We ran rev-vdW-DF2 on Rh–O bond cleavage in adsorbed RhO on Rh(211), leaving Rh* and O* and found that its stretched Rh-O bond length in the TS geometry (bond breaking) is 2.82 Å, its imaginary frequency of the transition state (magnitude, rigid slab) is 194 cm⁻¹, its transition-state net Bader charge of the adsorbate is -0.69 e and its ZPE(TS) − ZPE(reactant state) is -0.02 eV.